First-principles data

Au$_{3}$Pt (No. 47), neutral gold vacancy (next to 10 Au and 2 Pt), supercell of 32 atoms, under platinum-rich conditions by AM05 (remark: doubtful: it includes the strain energy of another functional's geometry) -> formation energy 1.64 eV
InSc$_{2}$N(001) surface (No. 63), 9.0 Å thick layer by GGA-PBEsol -> density of states within about 0.2 eV of the Fermi energy 0.557 states/eV per atom
AlGa$_{3}$P$_{4}$ (No. 24), indium at the aluminum position, substituted fraction x = 1/4 by r²SCAN -> calculated largest energy gap near the Fermi level 1.845 eV, calculated occupied-unoccupied gap 1.845 eV
LaCoGa6 (P4/mmm), In substituting for Ga (next to 2 Co and 3 Ga), 1 in 24 by HSE -> density of states within about 0.4 eV of the Fermi energy 0.271 states/eV per atom
Hf2ZrVSe8 (P2/m), Nb substituting for Hf (site 1 of 2), 1 in 4 by BEEF-vdW -> density of states within about 0.4 eV of the Fermi energy 0.284 states/eV per atom, spin polarization around the Fermi energy 62.82 %, net magnetic moment of the simulation cell (spin only) 3.005 μ_B, maximum local spin moment 1.604 μ_B
GaAl$_{3}$S$_{6}$ (No. 8) by GGA-PBEsol -> transverse sound velocity v$_{t}$ of the polycrystalline aggregate 2.793 km/s, Debye temperature from elastic constants 321.1 K
TaMoS3Se (Cm), sheet, 3 layers by DFT-LDA (remark: doubtful) -> workfunction 5.90 eV
In$_{3}$Al$_{2}$AgSe$_{8}$ (No. 81) by PET-OMAD-S+D3(BJ) (machine-learned potential) -> ΔH$_{f}$ -0.52 eV per atom